DFT results

Crystal  Space group  Functional  Result
chalcopyrite LiInTe₂  -  DFT-PBEsol  bulk modulus K 27 GPa
LuGdO3  P3m1  DFT-PBEsol  directional harmonic mean hole mass ⟨1/m_h*⟩⁻¹ 0.899 m₀; largest single-site spin moment (m_max) 6.772 μB
NbW  R3̄m, #166  SevenNet-l3i5 (machine-learned potential)  ΔE relative to Cmmm 137.3 meV per atom
ordered NbW₀.₇₅Mo₀.₂₅  Pm, #6  DFT-r2SCAN  cell volume per atom 16.7 Å^3/atom